Al5PRu6 (Immm, #71), (001) slab, t_film = 18.8 Å; SevenNet-l3i5 (machine-learned potential); surface formation energy 2.34 J m⁻²
ScZrInGa (P4mm), (110) surface, 8.7 Å film; GGA-PBEsol; surface formation energy 1.29 J m⁻²
AgBa2O4 (I4/mmm, #139), (001) slab, t_film = 19.3 Å; HSE06 hybrid DFT (remark: doubtful: it includes the strain energy of another functional's geometry); surface formation energy 0.45 J m⁻²
NiPd3 (I4/mmm, #139), (100) slab, t_film = 7.6 Å; DFT-LDA (remark: doubtful: it includes the strain energy of another functional's geometry); surface formation energy 2.19 J m⁻²
Pd4Au3Sn (I4/mmm), (100) surface, 10.4 Å film; PET-OMAD-S (machine-learned potential); surface formation energy 1.36 J m⁻²
AsO5Ta (P4/n, #85), (100) slab, t_film = 16.6 Å; HSE06 hybrid DFT; surface formation energy 1.22 J m⁻²
AsBaPd (P-6m2, #187), (11-20) slab, t_film = 6.5 Å; r2SCAN meta-GGA; surface formation energy 0.87 J m⁻²
B2MoNi (P2_1/m, #11), (010) slab, t_film = 7.6 Å; HSE06 hybrid DFT (remark: doubtful: it includes the strain energy of another functional's geometry); surface formation energy 3.45 J m⁻²
MoO6V2 (P4_2/mnm, #136), (100) slab, t_film = 7.0 Å; r2SCAN+rVV10 (remark: doubtful: it includes the strain energy of another functional's geometry); surface formation energy 0.91 J m⁻²
KNa2P (Pmmn, #59), (010) slab, t_film = 12.8 Å; PET-OMat-S (machine-learned potential); surface formation energy 0.27 J m⁻²
Ba2AgAuAs2 (P-6m2), (11-20) surface, 9.1 Å film; HSE06 hybrid DFT (remark: doubtful: it includes the strain energy of another functional's geometry); surface formation energy 0.68 J m⁻²
HfZr3VN5 (I4mm), (110) surface, 4.5 Å film; HSE06 hybrid DFT (remark: not the ground state; doubtful: it includes the strain energy of another functional's geometry); surface formation energy 1.61 J m⁻²
YRuO3 (Pnma), (001) surface, 5.1 Å film; HSE06 hybrid DFT (remark: doubtful: it includes the strain energy of another functional's geometry); surface formation energy 1.34 J m⁻²
Pd8Sn (I4/mmm), (110) surface, 17.6 Å film; TM (remark: doubtful: it includes the strain energy of another functional's geometry); surface formation energy 2.04 J m⁻²
Au5Cu (P-62m, #189), (10-10) slab, t_film = 12.7 Å; r2SCAN+SOC; surface formation energy 1.12 J m⁻²
Cu2Ga4NiSr (R-3m, #166), (10-10) slab, t_film = 4.7 Å; HSE06 hybrid DFT (remark: doubtful: it includes the strain energy of another functional's geometry); surface formation energy 0.96 J m⁻²
InRu4Sc5 (P4/mmm, #123), (101) slab, t_film = 6.3 Å; HISS (remark: doubtful: it includes the strain energy of another functional's geometry); surface formation energy 2.11 J m⁻²
perovskite GaO3Y (Pnma, #62), (001) slab, t_film = 7.9 Å; HSE06 hybrid DFT; surface formation energy 1.43 J m⁻²
Al2MgPt5 (I4/mmm, #139), (100) slab, t_film = 8.0 Å; HSE06 hybrid DFT (remark: doubtful: it includes the strain energy of another functional's geometry); surface formation energy 1.76 J m⁻²
O3-NaS2Ti, (11-20) slab, t_film = 3.5 Å; r2SCAN meta-GGA; surface formation energy 0.51 J m⁻²
Co (P6/mmm, #191), (0001) slab, t_film = 8.8 Å; HSE06 hybrid DFT (remark: doubtful: it includes the strain energy of another functional's geometry); surface formation energy 1.35 J m⁻²; vs experiment: Co (Fm-3m): mean surface energy 1.95 J/m² (solid-vapour, near melting point)
In3Te (R-3m), (11-20) surface, 6.2 Å film; TM (remark: doubtful: it includes the strain energy of another functional's geometry); surface formation energy 0.41 J m⁻²
HfNb2Si2 (P4/mbm, #127), (100) slab, t_film = 6.8 Å; r2SCAN+SOC; surface formation energy 2.76 J m⁻²
Ca3Pd2Ag (P4/mmm), (110) surface, 10.0 Å film; r2SCAN+SOC; surface formation energy 0.71 J m⁻²